Task: estimate the DFT (PBEsol) result for KTaAs2 (I-42d) (+1.6% biaxial strain in the (001) plane, other dimensions held) (remark: without LO-TO splitting).
Answer: ω$_{max}$(Γ) 295 cm⁻¹

Task: estimate the PET-OMAD-S (machine-learned potential) result for WLu$_{6}$O$_{12}$ (R$\bar{3}$).
Answer: volume per atom 13 A^3/atom

Q: What does r2SCAN+D4 give for MgHg2Te3 (Cmc21)?
A: The lowest zone-centre optic mode frequency (negative when imaginary) is 18.49 cm⁻¹.

Task: estimate the HISS result for ordered In$_{0.5}$Ga$_{0.5}$As$_{0.25}$P$_{0.5}$Sb$_{0.25}$ (P2) (-2% biaxial strain in the (100) plane).
Answer: calculated E$_{g}$^dir 1.058 eV, strain energy E$_{s}$ 7.403 meV per atom and mean biaxial stress (tension positive) -2.412 GPa

Q: What does DFT (PBEsol) give for Mg2Cd3Se3Te2 (R3m)?
A: The E$_{form}$ is -0.7 eV per atom.

Q: What does MS1 give for Rb2BaSn2Te4 (C2/m) (on the lattice of Cs2BaSn2Te4)?
A: The calculated band gap is 0.8 eV.

Task: estimate the DFT (r2SCAN) result for FeVO$_{3}$ (R3c).
Answer: E$_{form}$ -2.1 eV per atom

Task: estimate the SevenNet-0 (machine-learned potential) result for Mg$_{2}$SiO$_{4}$ (I$\bar{4}$2d).
Answer: E$_{form}$ -2.8 eV per atom
Measurements on Mg2SiO4 (forsterite, Pnma) find a formation enthalpy of -2170.4 kJ/mol (298.15 K).

Task: estimate the MACE-MPA-0 (machine-learned potential) result for AlSc$_{2}$N (P6$_{3}$/mmc).
Answer: Hill-averaged shear modulus G$_{H}$ 72.37 GPa, Hill-averaged Young's modulus 171.6 GPa, c$_{11}$ 179.7 GPa, c$_{12}$ 42.03 GPa, c$_{13}$ 35.01 GPa and c$_{33}$ 239.2 GPa

Task: estimate the PBEsol+DMFT result for NbSiP (P4/nmm).
Answer: largest paramagnetic-state d-shell local moment at long times 0.000 Bohr magnetons, max. d-shell μ$_{inst}$ 1.696 Bohr magnetons and quasiparticle mass enhancement factor m*/m$_{b}$ 1.045

Q: What does hybrid DFT (HSE06) give for CaAg3Si2 (Cmmm)?
A: The volume per atom is 19 A^3/atom.

Q: What does HISS give for MoW3O12 (P1)?
A: The effective mass of electrons is 0.51 m_e.